DFT results

technetium(III) chloride (space group P-62m, hexagonal); r²SCAN+rVV10; formation energy: -0.9 eV per atom